crystal	space group	case	functional	remark	result
cubic SeZn	No. 216	sheared along [11-2] on (111), cell otherwise free to relax	r2SCAN	-	strain normal to the plane (at 21% shear strain) -0.3 %; strain normal to the plane (at 24.5% shear strain) -0.6 %; strain normal to the plane (at 28% shear strain) -1.0 %; strain normal to the plane (at 31.5% shear strain) -1.2 %; strain normal to the plane (at 35% shear strain) -1.6 %; strain normal to the plane (at 38.5% shear strain) -2.0 %
rhombohedral LiO3Ta	No. 161	LiNbO3 prototype, isotropic in-plane tensile strain in (0001), out-of-plane dimension relaxed	r2SCAN	the structure may change to another form before the highest stress; past the first instability in r2SCAN	strain normal to the plane (at 10.5% biaxial strain) -2.8 %; strain normal to the plane (at 11% biaxial strain) -2.6 %; strain normal to the plane (at 11.5% biaxial strain) -2.4 %; strain normal to the plane (at 12% biaxial strain) -2.3 %; strain normal to the plane (at 12.2% biaxial strain) -2.5 %; strain normal to the plane (at 12.5% biaxial strain) -2.7 %
AlN	No. 186	ordered alloy with Sb on 1 of 8 N sites, B4 parent lattice, cell formula Al8N7Sb, cell symmetry P3m1, total charge 0, shear plane (10-10), shear direction [-12-10], all other stresses zero	r2SCAN	-	strain normal to the plane (at 1.4% shear strain) 0.0 %; strain normal to the plane (at 3.5% shear strain) 0.1 %; strain normal to the plane (at 7% shear strain) 0.4 %; strain normal to the plane (at 10.5% shear strain) 1.0 %; strain normal to the plane (at 14% shear strain) 1.7 %; strain normal to the plane (at 17.5% shear strain) 2.5 %
cubic Al2MgO4	No. 227	spinel structure, sheared along [11-2] on (111), with the other stress components free to relax	r2SCAN	-	strain normal to the plane (at 1.4% shear strain) 0.0 %; strain normal to the plane (at 3.5% shear strain) 0.0 %; strain normal to the plane (at 7% shear strain) 0.0 %; strain normal to the plane (at 10.5% shear strain) 0.0 %; strain normal to the plane (at 14% shear strain) -0.1 %; strain normal to the plane (at 17.5% shear strain) -0.3 %